{"compound": "Sr2Cu7AgAs4", "space_group": "Pm", "system": "middle pair", "method": "r2SCAN", "N(E) within ~0.4 eV of EF [states/eV per atom]": 0.219, "pair association energy (negative favors association) [eV]": -0.063}